Computed values

SCAN run on TiRuIr₂O₈ (#35), +1.6% uniaxial strain along [010] finished: electronic DOS in a window of about ±0.4 eV centered on the Fermi energy = 0.458 states/eV per atom
GFN1-xTB (tight binding) run on SbB5P6 (Amm2), on the lattice of AlB5P6 finished: electronic DOS in a window of about ±0.4 eV centered on the Fermi energy = 0.308 states/eV per atom
DFT (LDA) run on Hg2GeSe4 (Aem2) finished: electronic DOS in a window of about ±0.4 eV centered on the Fermi energy = 0.112 states/eV per atom, energy relative to the I4̄ ordering = 55.92 meV atom⁻¹
PBE+rVV10L run on ordered InAs₀.₅Sb₀.₅ (#99), started as P4mm (remark: doubtful) finished: electronic DOS in a window of about ±0.4 eV centered on the Fermi energy = 0.360 states/eV per atom
DFT-PBEsol run on La₃FeAl₂O₉ (#123), -3.6% biaxial strain in the (001) plane, other dimensions held finished: electronic DOS in a window of about ±0.4 eV centered on the Fermi energy = 0.149 states/eV per atom, spin polarization near E_F = -48.37 %, maximum local spin moment = 1.837 μ_B, strain energy = 49.94 meV atom⁻¹, average in-plane normal stress (+ tensile, − compressive) = -22.41 GPa
GFN1-xTB (tight binding) run on As₂AlB₃N₆ (#156), at 1 GPa finished: electronic DOS in a window of about ±0.4 eV centered on the Fermi energy = 0.221 states/eV per atom
DFT-PBE run on NbWSe₂Te₂ (#156) (remark: doubtful) finished: electronic DOS in a window of about ±0.4 eV centered on the Fermi energy = 0.476 states/eV per atom
optB88-vdW run on HfZr₂Ti₃N₆ (#8), -1.5% biaxial strain in the (001) plane finished: electronic DOS in a window of about ±0.4 eV centered on the Fermi energy = 0.364 states/eV per atom
DFT (r2SCAN) run on Si₅NbC₃N₃ (#156) finished: electronic DOS in a window of about ±0.4 eV centered on the Fermi energy = 0.129 states/eV per atom
r2SCAN+D3(BJ) run on TaMo₃S₈ (#44) finished: electronic DOS in a window of about ±0.4 eV centered on the Fermi energy = 0.248 states/eV per atom
LAK run on Au3Cu3Sn5In (P3m1) finished: electronic DOS in a window of about ±0.4 eV centered on the Fermi energy = 0.313 states/eV per atom
PBE+D3(BJ) run on Ta₃WS₈ (#44), +1.2% biaxial strain in the (010) plane (remark: doubtful) finished: electronic DOS in a window of about ±0.4 eV centered on the Fermi energy = 0.509 states/eV per atom